First-principles data

According to ωB97X-D3(BJ), gaseous RhH(CO)2⁻ (doublet, anion of: dicarbonylhydridorhodium) has a Rh-H distance of 1.694 Å, a shortest Rh-C distance (center to ligand) of 1.826 Å, a longest Rh-C distance (center to ligand) of 1.881 Å, a C-Rh-C angle of 101 degrees, a smallest C-Rh-H angle of 93 degrees and a largest C-Rh-H angle of 166 degrees.
At the ωB97X-D3(BJ) level, gaseous RhH(PF3) (name: hydrido(trifluorophosphine)rhodium) shows a Rh-H distance of 1.521 Å, a Rh-P distance of 2.046 Å and a H-Rh-P angle of 79 degrees.
According to ωB97X-D3(BJ), the gas-phase ligand exchange Rh(Me-amd)(CO)2 + BH3 → RhH(CO)2 + BH2N(C(CH3)(NCH3))(CH3) (Me-amd: N,N'-dimethylacetamidinate) has a Rh-H distance (new bond in the first product) of 1.52 Å, a Rh-H Mayer bond order (new bond in the first product) of 0.92, a Hirshfeld charge on the Rh in the first product of 0.08 e, a B-N distance (new bond in the second product) of 1.60 Å, a B-N Mayer bond order (new bond in the second product) of 1.62 and a Hirshfeld charge on the B in the second product of 0.03 e.
According to ωB97X-D3(BJ), gaseous RhH(PF3)3⁻ (doublet, anion of: hydridotris(trifluorophosphine)rhodium) has a Rh-H distance of 1.597 Å, a Rh-P distance (center to ligand) of 2.163 Å, a H-Rh-P angle of 89 degrees and a P-Rh-P angle of 120 degrees.
At the ωB97X-D3(BJ) level, the entrance-channel complex of the gas-phase RhH(CO)₄ + AlCl₃ → RhCl(CO)₄ + AlHCl₂ exchange reaction (singlet) shows a Rh-H distance (bond that the reaction breaks) of 1.57 Å, a Rh-H Mayer bond order (bond that the reaction breaks) of 0.82, a Al-Cl distance (bond that the reaction breaks) of 2.13 Å, a Al-Cl Mayer bond order (bond that the reaction breaks) of 1.10, a Rh-Cl distance (bond that the reaction forms) of 3.75 Å and a Rh-Cl Mayer bond order (bond that the reaction forms) of 0.00.
According to ωB97X-D3(BJ), gaseous RhH(CO)4⁻ (doublet, rearranged, anion of: tetracarbonylhydridorhodium) has a Rh-H distance of 2.718 Å and a shortest Rh-C distance of 1.898 Å.
According to ωB97X-D3(BJ), RhCl(CO)₂ + AlH(CH₃)₂ → RhH(CO)₂ + Al(CH₃)₂Cl (gas-phase ligand exchange) has a Rh-H distance (new bond in the first product) of 1.52 Å, a Rh-H Mayer bond order (new bond in the first product) of 0.92, a Hirshfeld charge on the Rh in the first product of 0.08 e, a Al-Cl distance (new bond in the second product) of 2.11 Å, a Al-Cl Mayer bond order (new bond in the second product) of 1.14 and a Hirshfeld charge on the Al in the second product of 0.58 e.
According to ωB97X-D3(BJ), gaseous RhH⁻ (doublet, anion of: rhodium monohydride) has a Rh-H distance of 1.558 Å.
At the ωB97X-D3(BJ) level, the transition state for the insertion reaction RhH(CO)₄ + SiH₂ → Rh(SiH₃)(CO)₄ in the gas phase (singlet path, step 2 of 2) shows a Rh-H distance (bond that the reaction breaks) of 1.89 Å, a Rh-H Mayer bond order (bond that the reaction breaks) of 0.36, a Rh-Si distance (bond that the reaction forms) of 2.85 Å, a Rh-Si Mayer bond order (bond that the reaction forms) of 0.45, a Si-H distance (bond that the reaction forms) of 1.62 Å and a Si-H Mayer bond order (bond that the reaction forms) of 0.56.
According to ωB97X-D3(BJ), RhF₆ + AlH(CH₃)₂ → RhHF₅ + Al(CH₃)₂F (gas-phase ligand exchange) (remark: a species has a lower, rearranged form) has a Rh-H distance (new bond in the first product) of 1.55 Å, a Rh-H Mayer bond order (new bond in the first product) of 0.82 and a Hirshfeld charge on the Rh in the first product of 0.92 e.